Computed values

Formula; Space group; System; Theory; Result
B2 CoGa; Pm-3m; P = 20 GPa; vdW-DF3-opt2; calculated band gap 0.00 eV
rhombohedral Sr8RuPtO12; R-3; -; MACE-MPA-0 (machine-learned potential); "elastic constant C44 44.15 GPa; Poisson's ratio (Hill average) 0.292; longitudinal speed of sound in a polycrystal 5.091 km/s; transverse speed of sound in a polycrystal 2.761 km/s; elastic Debye temperature 369.4 K"
hexagonal AlAuB4; P6/mmm; P = 6 GPa; MS2; calculated band gap 0.00 eV
rhombohedral Mg5PbSSe5; R3; -; HSE06 hybrid DFT; "calculated smallest direct gap 2.887 eV; hole mass (harmonic mean over directions) 1.273 m_e"